Simulation summary

Q: What does PET-OMAD-S (machine-learned potential) give for an Al dopant on a Si site (site 4 of 5) in monoclinic ordered Sn<sub>0.1</sub>Si<sub>0.9</sub> (No. 8) (1/45 substitution)?
A: The substitution energy is 0.40 eV.

Task: estimate the OFR2 result for a Pb dopant on a Cu site in chalcopyrite CuInTe<sub>2</sub> (1/8 substitution) (remark: doubtful: it includes the strain energy of another functional's geometry).
Answer: substitution energy 1.03 eV